Calculated properties

* BaCuInSe3 [Cmcm]: r2SCAN net magnetization 0.00 Bohr magnetons per atom
* Ni2Zn3 [P21/m]: r2SCAN net magnetization 0.00 Bohr magnetons per atom